Within transition-state theory on HSE06-D3(BJ)//r2SCAN+rVV10, the reaction [C2H3O2]* + Ru(chd)(CO)3 → [C2H3O2]Ru(chd)(CO)2* + CO (Ru(chd)(CO)3 = tricarbonyl(1,3-cyclohexadiene)ruthenium) at a full inhibitor layer of acetic acid (bound by AcOH + OH* → C2H3O2* + H2O; 3.4 per nm²) on a-SiO2 (4.1 OH/nm²) (supercell area 1.45 nm², p_gas = 10 Pa) (remark: not checked against measurements; from a constrained structure, not a true saddle; one patch of a glass that a learned potential made; the slab has a lower form; with estimated vibrations) is found to have a log10 of the rate constant of the reaction from the adsorbed state in s⁻¹ (250 °C) of -3.5. Within transition-state theory on ωB97M-V//r2SCAN+rVV10, the reaction N-H* + Ru(EtCp)2 → N-Ru(EtCp)* + EtCpH (Ru(EtCp)2 = bis(ethylcyclopentadienyl)ruthenium) at a full inhibitor layer of pivalic acid (bound by tBuCOOH + NH2* → C5H9O2* + NH3; 3.4 per nm²) on amorphous Si3N4 with 4.3 NH2 and 4.3 NH per nm² (1.16 nm² cell, gas at 10 Pa) (remark: not checked against measurements; a structure isn't fully relaxed; from a constrained structure, not a true saddle; its edge-sharing tetrahedra may be unusually reactive; one patch of a glass that a learned potential made; the slab has a lower form; with estimated vibrations) is found to have a log10 of the rate constant of the reaction from the adsorbed state in s⁻¹ (250 °C) of -82.4.